N2Se2Sr5 in C2/m, No. 12, (100) face, 11.5 Å thick
functional: r2SCAN+D4
surface energy γ: 0.46 J/m²

La2W3O12 in C2/c
functional: HSE
calculated largest energy gap near the Fermi level: 5.378 eV
calculated gap between the highest occupied and lowest unoccupied levels: 5.378 eV

Cu5Ru in C2/m, No. 12, (100) face, 3.8 Å thick
functional: PET-OMAD-S (machine-learned potential)
surface energy γ: 1.90 J/m²

C2Hf3N2Zr in R3m, No. 160, neutral hafnium vacancy (site 3 of 3), supercell size: 32 atoms, reference: pure elements
functional: PET-MAD-S 1.6 (machine-learned potential)
defect formation enthalpy ΔHf: 5.46 eV